{"compound": "gas-phase dissociation Mo(MeCp)2 → Mo(MeCp) + MeCp", "method": "ωB97M-V//ωB97X-D3(BJ)", "remark": "not checked against measurements", "bond dissociation energy at 0 K [eV]": 5.50}
{"compound": "asymmetric 43.2° grain boundary (5 -8 4)/(-10 -2 1) (Σ35) in bcc W", "method": "RPBE", "remark": "not checked against measurements", "grain boundary energy [J/m²]": 2.34}
{"compound": "non-crystalline In–Ga–Zn oxide with [In]:[Ga]:[Zn] = 2:1:2", "system": "O atom (bonded to 2 In and 1 Zn; to 2 In and 2 Zn without the defect; 2.82 Å from the defect) at an O vacancy holding one H (charge -1; as H on metal; the missing O was bonded to 2 Ga and 1 Zn; nearest metals Zn at 1.7 Å, Ga at 1.8 Å, Ga at 2.6 Å, Zn at 2.9 Å and In at 3.2 Å)", "method": "HSE06 on r²SCAN geometries", "remark": "such values missed their lab check; a learned potential made the glass; it may ionize in a larger cell; metals trap two of the electrons, and in HSE06 such forms are almost never as stable as charge +1; includes a lasting rearrangement of the glass; the sign means little, as η is near 1", "¹⁷O NMR quadrupolar coupling parameter C_Q [MHz]": -3.76}
{"compound": "B2 ruthenium aluminide", "space_group": "Pm-3m", "system": "substitutional Zn on the Ru site (Zn_Ru)", "method": "GGA-PBEsol", "remark": "not checked against measurements", "change in defect formation energy at -1.5% volumetric strain under hydrostatic deformation [meV]": 32, "change in defect formation energy at +1.5% volumetric strain under hydrostatic deformation [meV]": -36, "formation energy shift under -2% in-plane biaxial strain on (001) [meV]": 21, "formation energy shift under +2% in-plane biaxial strain on (001) [meV]": -66, "formation energy change ΔE_form (uniaxial stress ∥ [100], -1% strain) [meV]": 6, "formation energy change ΔE_form (uniaxial stress ∥ [100], +1% strain) [meV]": -10}
{"compound": "otherwise H-terminated Si(001)-2×1", "system": "band of the wag of BH2 bonded to Ge and Si (mixed with the Ge-B stretch of BH2 bonded to Ge and Si; bend of SiH bonded to B and two Si; the lower in wavenumber of 2 such; one mode per cell) at the reacting site after the step BH3(g) → BH2* + H* (at the two atoms of one dimer (bare Si and bare Ge)), 2.4 nm² per periodic cell", "method": "GGA-PBEsol", "remark": "the product may have lower forms", "vibrational frequency in the harmonic approximation [1/cm]": 584}
{"compound": "Pca2_1 ZrO2 (010) slab in vacuum (6 cation layers)", "system": "c as the polar axis, 1 O removed from each side per 27 Å² cell, 2 F added for every O removed", "method": "r²SCAN+rVV10", "remark": "not checked against measurements", "cation layer 1–2 spacing change vs. bulk (layer 1 at surface, avg. of both sides) [%]": -0.7, "cation layer 2–3 spacing change vs. bulk (layer 1 at surface, avg. of both sides) [%]": 0.2, "cation layer 3–4 spacing change vs. bulk (layer 1 at surface, avg. of both sides) [%]": -0.7}
{"compound": "gas-phase reaction TiEt(OMe)3 → TiH(OMe)3 + C2H4", "method": "transition-state theory on r²SCAN-D4//PBE0-D3(BJ)", "remark": "not checked against measurements", "log10 of the high-pressure-limit unimolecular rate constant k∞ in s⁻¹ at 200 °C": -4.2, "log10 of the high-pressure-limit unimolecular rate constant k∞ in s⁻¹ at 300 °C": -1.2, "log10 of the high-pressure-limit unimolecular rate constant k∞ in s⁻¹ at 400 °C": 0.9}
{"compound": "otherwise H-terminated Ge(001)-(2×1)", "system": "reaction Si2H6(g) → SiH3* + SiH3* (dissociative adsorption; SiH3 goes to the Ge atom and SiH3 to the Sn atom) at the two atoms of one dimer (bare Ge and bare Sn), in-plane supercell area 2.56 nm²", "method": "transition-state theory on RPBE//r²SCAN+rVV10", "remark": "r2SCAN+rVV10 missed its lab check on barriers", "decadic logarithm of the rate per available site in 1/s, from the gas phase over the barrier, at 1 Torr and 300 °C": -6.6, "decadic logarithm of the rate per available site in 1/s, from the gas phase over the barrier, at 1 Torr and 400 °C": -5.4, "decadic logarithm of the rate per available site in 1/s, from the gas phase over the barrier, at 1 Torr and 500 °C": -4.5}
{"compound": "amorphous InGaZnO4", "system": "Zn atom (bonded to 4 O; 3.07 Å from the defect) at an O vacancy (charge 0; the missing O was bonded to 1 In, 1 Ga and 1 Zn; nearest metals In at 1.6 Å, Ga at 1.6 Å, Zn at 2.7 Å, Zn at 3.1 Å and Ga at 3.4 Å)", "method": "HSE06 on r²SCAN geometries", "remark": "such values missed their lab check; a learned potential made the glass", "⁶⁷Zn quadrupolar coupling constant C_Q [MHz]": -26.8}
{"compound": "vacuum-separated Hf0.5Zr0.5O2 (110) slab containing 12 cation planes and constructed from the tetragonal structure (space group P42/nmc)", "system": "Miller indices referred to a 3.6 × 3.6 × 5.2 Å cell, alternating Hf and Zr planes, clean surface", "method": "LDA on r²SCAN+rVV10 geometries", "remark": "not checked against measurements; it may have no barrier to the lower form; only metastable", "surface formation energy (mean of both faces) [J/m²]": 2.03, "energy above the bulk monoclinic (P21/c) polymorph [meV per cation]": 361.3, "magnitude of the vacuum-level step across the film [eV]": 0.18}
{"compound": "Mo3Al", "space_group": "Pm-3n", "system": "Ti on Mo's site", "method": "LAK + defect scattering theory", "remark": "not checked against measurements", "residual resistivity per atomic percent in the dilute limit [μΩ cm per at.%]": 6.72}
{"compound": "cubic Cu (copper)", "space_group": "Fm-3m", "system": "unsupported 1.43-nm-thick nanosheet with (100) faces, made, thickness of 8 atomic planes", "method": "PBEsol on rescaled r²SCAN geometries", "N(EF) [states/(eV atom)]": 0.299}
{"compound": "wurtzite gallium(III) nitride", "space_group": "P63mc", "system": "substitutional Mn on the Ga site (Mn_Ga), charge 0, spin 2, about C3v symmetry, nucleus: N with 3 Ga at 1.92 to 1.96 Å and 1 Mn at 2.00 Å, 2.0 Å from the atom with the most spin, mean of 3 alike", "method": "HSE", "local p-channel spin population (PAW-sphere projection) [electrons]": 0.015}
{"compound": "pristine Mo(110)", "system": "ordered monolayer of the phosphonic acid C11H25O3P (R-PO(OH)2 → RPO3H* + ½ H2, R = undecyl), 4.09 molecules/nm², 2 per cell", "method": "optB88-vdW on rev-vdW-DF2 geometries", "remark": "not checked against measurements; noisy by about 0.05 eV", "work function of the bare surface [eV]": 4.86}
{"compound": "wurtzite Al0.67Sc0.33N with 8.33% Ti on the cation sublattice and 8.33% C on the anion sublattice", "system": "zero pressure, one Al28Sc16Ti4C4N44 SQS", "method": "r²SCAN+rVV10", "mean Born effective charge of N, ⊥ c [e]": -2.86, "mean Z*33 of N (3 ∥ c) [e]": -3.02, "mean Born effective charge of C, ⊥ c [e]": -2.93, "mean Z*33 of C (3 ∥ c) [e]": -3.41}
{"compound": "barium-doped Hf0.5Zr0.5O2, monoclinic P21/c polymorph, 3.12% cation-site substitution, 1.56% of O sites vacant as compensation", "system": "epitaxially strained to the (111) plane of the polar phase at +2% biaxial strain, in its own lowest-energy orientation, single Zr16Hf15BaO63 SQS", "method": "r²SCAN+rVV10", "average Bader charge per Ba atom [e]": 1.52, "average Bader charge per Hf atom [e]": 2.71, "average Bader charge per Zr atom [e]": 2.67, "average Bader charge per O atom [e]": -1.35}
{"compound": "w-aluminum nitride", "system": "vacancy-B pair (V_Al–B_Al), charge -2, spin 1/2, about C1 symmetry, nucleus: Al with 4 N at 1.88 to 1.90 Å, 4.65 Å from the atom with the most spin", "method": "DD-PBE0 on HSE06 geometries", "²⁷Al nuclear quadrupole coupling constant (NQCC) [MHz]": 2.15, "spin density integrated over the atom's Voronoi cell [electrons]": 0.003}
{"compound": "perovskite SrTiO3 with 1 Ba for Sr in 4 formula units", "system": "(001) film at 0% biaxial strain, space group Pm, pseudocubic axes a ≤ b", "method": "GGA-PBEsol", "remark": "not checked against measurements; for one orientation of the dopants", "lattice parameter a [angstrom]": 3.918, "unit-cell edge length b [angstrom]": 3.918, "c lattice parameter [angstrom]": 3.916, "unit-cell volume per formula unit (V/Z) [Å^3]": 60.11, "⟨B–X–B⟩ angle (B = octahedral cation, X = bridging anion) [deg]": 174.8, "largest departure of a unit-cell angle from 90° [deg]": 0.1}
{"compound": "hydroxylated monoclinic HfO2(-111) with 2.3 terminal and 2.3 bridging OH per nm², after adsorption of 6.1 HF per nm²", "system": "removal of one surface atom as HfF4(g), 1.31 nm² slab cell", "method": "r²SCAN+rVV10", "remark": "not checked against measurements; a rebuilt layer, which a real surface needn't reach; an upper bound", "energy required for removal at the least strongly held site found, any ligands being taken from the surface [eV]": 6.66}
{"compound": "the aqueous equilibrium [Al(C6H6O7)(H2O)3]⁺ ⇌ [Al(C6H5O7)(H2O)3] + H⁺", "system": "ligand, in any protonation state: citrate", "method": "r²SCAN-D4/SMD//B3LYP-D4 with no outer waters and a literature proton hydration energy", "remark": "the same calculation in ωB97M-V/SMD missed its lab check; the method's mean absolute error on like measurements is 4.0 log units", "pK_a at 25 °C": -0.6}
{"compound": "gaseous IrO(OH)2", "system": "name: dihydroxooxoiridium", "method": "ωB97M-V//ωB97X-D3(BJ)", "ground-state 2S + 1 value": 2}
{"compound": "Ni2Si", "space_group": "Pnma", "system": "(111) top surface, current along [1-10], single crystal with fully diffuse surfaces", "method": "r²SCAN + a Boltzmann size-effect model", "remark": "not checked against measurements; its bulk resistivity comes from a calculation that missed its lab check", "ρ(295 K) of a square wire, w = h = 5 nm [uOhm cm]": 39.1, "ρ(295 K) of a square wire, w = h = 10 nm [uOhm cm]": 27.8, "ρ(295 K) of a square wire, w = h = 20 nm [uOhm cm]": 22.1}
{"compound": "orthorhombic intermetallic ZrCuSn", "space_group": "Pnma", "system": "r2SCAN cell and atomic positions, with c > a > b", "method": "HSE06 + Boltzmann transport with a constant mean free path", "remark": "the same calculation in r2SCAN missed its lab check; so anisotropic that a polycrystal's value can lie far from the mean", "ordinary RH (B ∥ a, B → 0, 295 K) [×10⁻¹⁰ m³/C]": 16.1, "ordinary Hall effect (OHE) coefficient in a weak b-axis magnetic field at 295 K (negative for electrons) [×10⁻¹⁰ m³/C]": 4.83, "RH (ordinary, B → 0, B ∥ c, T = 295 K, negative if electron-like) [×10⁻¹⁰ m³/C]": -2.44, "orientationally averaged weak-field ordinary Hall coefficient at 295 K [×10⁻¹⁰ m³/C]": 6.16}
{"compound": "rutile stannic oxide", "system": "substitutional Zr on the Sn site (Zr_Sn), neutral charge state, isotropic average", "method": "r²SCAN + T-matrix and Boltzmann transport", "remark": "this method missed its lab check", "defect density threshold for 10% suppression of κph at T = 300 K [cm⁻³]": 1.5e+20}